DFT results

crystal; symmetry; system; theory; remark; result; lab value
Pb₂S₄SnZn; No. 166; -; PBEsol; without LO-TO splitting; top zone-centre optical mode 249 cm-1; -
Al₂PbS₄; No. 97; -; HSE06; -; "density 3.979 g/cm³; avg. NN distance r_NN 2.384 Å; unit cell dimension a 7.427 Å; c 5.893 Å; average of the 8 shortest interatomic distances from the Pb site 3.147 Å"; Al2PbS4 (tetragonal): density = 4.05 g/cm³ (X-ray density)
CoV₃; No. 223; uniaxial [110] strain of +3%; SCAN+rVV10; -; theoretical band gap E_g 0.00 eV; -
Na₂SbScSe₄; No. 10; -; PBEsol; without LO-TO splitting; top zone-centre optical mode 249 cm-1; -
BFe₄U; No. 191; -; LDA; doubtful; "near-Fermi-level density of states (DOS, window half-width ≈ 0.4 eV) 1.453 states/eV per atom; DOS spin polarization near E_F -16.89 %; maximum spin magnetic moment on a single atom 1.152 μB"; -
K2NbVS4; P-6m2; -; LDA; doubtful: the gap is so narrow that the bands may be inverted; effective mass of electrons 0.86 m₀; -
Sc7Ni2Te2; Imm2; +1.5% uniaxial strain along [100]; PBEsol+DMFT; -; "largest long-lived d-shell local moment in the paramagnetic state 0.031 μB; largest unscreened (instantaneous) d-shell local moment 1.035 μB; quasiparticle mass renormalisation 1.024"; -
Pb₃S₄Se₄W; No. 160; -; HSE06; -; theoretical band gap E_g 0.80 eV; -
α-tetrathiafulvalene (C₆H₄S₄); No. 14; -; PET-MAD-S 1.6+D3(BJ) (machine-learned potential); without LO-TO splitting; top zone-centre optical mode 3221 cm-1; -
AsMnSr; No. 129; at p = 4.5 GPa; PBEsol+SOC; -; "near-Fermi-level density of states (DOS, window half-width ≈ 0.2 eV) 0.456 states/eV per atom; maximum spin magnetic moment on a single atom 1.883 μB; magnitude of the largest atomic orbital magnetic moment 0.025 μB"; -
F₂I₂Rb₂Zn; No. 139; -; r2SCAN; -; effective mass of electrons 0.43 m₀; -
C₂H₆Mg; No. 14; -; DD-RSH-CAM; -; theoretical minimum direct band gap 6.526 eV; -
Ba2OHI; P-1; P-1 order with 57% unlike pairs; MACE-MPA-0 (machine-learned potential); -; "polycrystalline transverse sound velocity 1.546 km s⁻¹; Θ_D (elastic) 164.0 K"; -
Mg₂PtSr; No. 63; -; PBEsol; -; E_form -0.58 eV per atom; -
CoIrLu₂; No. 123; at p = 5 GPa; PBEsol; -; net magnetization 0.08 μB per atom; -
O₆PbSn₂Sr; No. 125; -; PBEsol; -; atomic volume 13.4 Å^3/atom; -
As₃Ga₇P₂Sb₂; No. 8; -; r2SCAN; -; atomic volume 23.6 Å^3/atom; -
MgBe3Ge4P8; C2; -0.75% biaxial strain in the (001) plane; PET-OMat-S (machine-learned potential); -; atomic volume 18.7 Å^3/atom; -
FePt2Co6; C2/m; -; r2SCAN; -; average of the 12 shortest interatomic distances from the Co site 2.568 Å; -
ordered Mg₀.₅Hg₀.₂₅Zn₀.₂₅S; No. 156; -; SCAN+rVV10; -; E_form -1.12 eV per atom; -
C3H5AuIN; P21/m; -; rVV10; -; E_form -0.11 eV per atom; -
ordered Ga₀.₂Al₀.₈As; No. 119; -; r2SCAN+rVV10; -; harmonic mean of the directional hole effective masses 0.238 m₀; -
LiPt; No. 59; lattice fixed to that of PtPd; SCAN+rVV10; -; "near-Fermi-level density of states (DOS, window half-width ≈ 0.2 eV) 0.596 states/eV per atom; avg. Fermi velocity v_F 4.217 10⁵ m/s"; -
Ge₅MoNb₂Si; No. 5; -; LAK; doubtful: it includes the strain energy of another functional's geometry; E_form -0.17 eV per atom; -